First-principles data

With r2SCAN, we obtain for Li$_7$O$_3$ in P6$_3$/mmc a formation enthalpy of -1.6 eV atom⁻¹.